DFT results

TiTa2Ru4Al [R-3m], (11-20) surface, 10.9 Å film by r2SCAN -> electronic density of states near the Fermi level (within about 0.2 eV) 0.468 states/eV per atom
orthorhombic Ga2Ir3La3 [No. 63], (110) slab, slab thickness = 7.8 Å by r2SCAN+D3(BJ) -> electronic density of states near the Fermi level (within about 0.2 eV) 0.643 states/eV per atom
TiNbO4, (110) film, about 7 Å thick ({100} on the underlying tetragonal axes) by LDA -> electronic density of states near the Fermi level (within about 0.2 eV) 0.343 states/eV per atom
monoclinic Ag2GaSr2 [No. 15] by AM05 -> electronic density of states near the Fermi level (within about 0.2 eV) 0.607 states/eV per atom
trigonal MoTa2Ti6 [No. 147] by r2SCAN -> electronic density of states near the Fermi level (within about 0.2 eV) 0.932 states/eV per atom
cubic Ga6La2Ni [No. 225], (111) slab, slab thickness = 5.1 Å by r2SCAN+rVV10 -> electronic density of states near the Fermi level (within about 0.2 eV) 0.662 states/eV per atom
trigonal AuGa3Sc2 [No. 156], (11-20) slab, slab thickness = 4.3 Å by HSE06 (remark: doubtful) -> electronic density of states near the Fermi level (within about 0.2 eV) 0.478 states/eV per atom
tetragonal CrMo3Nb4 [No. 123] by rev-vdW-DF2 -> electronic density of states near the Fermi level (within about 0.2 eV) 0.697 states/eV per atom
Ca3Pt4Si2 [C2/m], (010) surface, 4.2 Å film by rMS-RPBEl -> electronic density of states near the Fermi level (within about 0.2 eV) 0.461 states/eV per atom
Ca4LaSe5, (001) film, about 15 Å thick ({100} on the underlying cubic axes), with Zn for the outermost Ca by PBEsol -> electronic density of states near the Fermi level (within about 0.2 eV) 0.136 states/eV per atom
tetragonal InSn2Y2 [No. 127], (100) slab, slab thickness = 3.9 Å by r2SCAN (remark: doubtful) -> electronic density of states near the Fermi level (within about 0.2 eV) 0.809 states/eV per atom
tetragonal MoNbO4 [No. 119], (100) slab, slab thickness = 4.0 Å by HSE12s+SOC -> electronic density of states near the Fermi level (within about 0.2 eV) 0.304 states/eV per atom
trigonal Au6Ca2Sb [No. 164], (10-10) slab, slab thickness = 16.5 Å by HISS -> electronic density of states near the Fermi level (within about 0.2 eV) 0.273 states/eV per atom
rhombohedral AuCa4Pd2 [No. 166] by PBEsol -> electronic density of states near the Fermi level (within about 0.2 eV) 0.446 states/eV per atom, Voigt–Reuss–Hill shear modulus 20.11 GPa, Young's modulus (Voigt–Reuss–Hill average) 52.74 GPa, elastic stiffness c11 72.63 GPa, elastic stiffness c12 38.54 GPa, elastic stiffness c13 32.94 GPa
RhCoPt2 [R-3m] by LDA -> electronic density of states near the Fermi level (within about 0.2 eV) 1.463 states/eV per atom, Fermi-surface average of vF 3.359 10⁵ m/s, spin polarization around the Fermi energy -7.23 %, maximum site-projected spin moment 1.764 μ_B
trigonal CuPdSn2 [No. 164], (11-20) slab, slab thickness = 4.1 Å by r2SCAN (remark: doubtful) -> electronic density of states near the Fermi level (within about 0.2 eV) 0.419 states/eV per atom
tetragonal FeNiSi2Zr [No. 119] by LDA -> electronic density of states near the Fermi level (within about 0.2 eV) 0.616 states/eV per atom
cubic NiScSn [No. 216], (110) slab, slab thickness = 4.3 Å by r2SCAN -> electronic density of states near the Fermi level (within about 0.2 eV) 1.005 states/eV per atom
tetragonal InMg2Rh3 [No. 123], (110) slab, slab thickness = 8.9 Å by SCAN+rVV10 -> electronic density of states near the Fermi level (within about 0.2 eV) 0.494 states/eV per atom
Ag2CrO2, (10-10) film, about 10 Å thick by vdW-DF-cx -> electronic density of states near the Fermi level (within about 0.2 eV) 0.296 states/eV per atom, spin polarization around the Fermi energy 71.44 %, maximum site-projected spin moment 2.592 μ_B
tetragonal AlPb2Ti5 [No. 140], (101) slab, slab thickness = 6.9 Å by PBEsol -> electronic density of states near the Fermi level (within about 0.2 eV) 1.320 states/eV per atom
orthorhombic BaGe2Ru2 [No. 70], (010) slab, slab thickness = 13.1 Å by r2SCAN -> electronic density of states near the Fermi level (within about 0.2 eV) 0.567 states/eV per atom
tetragonal Mo2NbW3 [No. 123], (110) slab, slab thickness = 8.9 Å by r2SCAN+SOC -> electronic density of states near the Fermi level (within about 0.2 eV) 0.617 states/eV per atom
tetragonal Ni6RhW [No. 139] by LDA -> electronic density of states near the Fermi level (within about 0.2 eV) 1.203 states/eV per atom, maximum site-projected spin moment 0.000 μ_B